Calculated properties

| Compound | Space group | Theory | Elastic constant C44 [GPa] | Poisson's ratio (Hill average) | Vickers hardness (empirical estimate) [GPa] | Longitudinal speed of sound in a polycrystal [km/s] | Transverse speed of sound in a polycrystal [km/s] | Elastic Debye temperature [K] |
|---|---|---|---|---|---|---|---|---|
| trigonal InAl3AsSb3 | P3m1 | PET-MAD-S 1.6 (machine-learned potential) | 21.86 | 0.284 | 4.000 | 4.398 | 2.415 | 260.7 |